{"formula": "orthorhombic Fe4 Ge3 Si1 Y2", "sg": "Amm2, orthorhombic", "xc": "r2SCAN meta-GGA", "remark": "doubtful: it relaxed to a cell whose proportions differ from the given one's by over 8%", "formation energy referenced to the I4/mmm phases of YFe₂Ge₂ and YFe₂Si₂ [meV per atom]": -22.33, "Hill-averaged Poisson ratio": 0.273, "longitudinal sound speed in the polycrystalline material [km s⁻¹]": 5.559, "transverse acoustic velocity vT in polycrystalline form [km s⁻¹]": 3.108, "ΘD (elastic) [K]": 405.4}